{"compound": "Be2Al3As3Te2", "space_group": "Imm2", "system": "(010) surface", "method": "RPBE", "adsorption energy of N by RPBE [eV]": 1.29}
{"compound": "LiTl11Pa4F32", "space_group": "Pm", "method": "PBE0", "density [g/cm³]": 6.67, "energy above competing phases [meV/atom]": 12}
{"compound": "CsMo2O4F5", "space_group": "C2/c", "system": "(110) facet", "method": "r2SCAN+rVV10", "semilocal ionisation energy [eV]": 7.86, "semilocal electron affinity [eV]": 4.22}
{"compound": "YAl(BO3)2", "space_group": "R-3", "method": "G0W0 from r2SCAN", "calculated band gap by G0W0 [eV]": 8.81}